[r²SCAN+rVV10] ordered ZrS1.5Te0.5 in P3m1, -0.5% equibiaxial strain in (0001): density of states within about 0.2 eV of the Fermi level = 0.214 states/eV per atom, energy relative to the unstrained cell = 0.601 meV/atom, mean in-plane stress, positive in tension = -0.661 GPa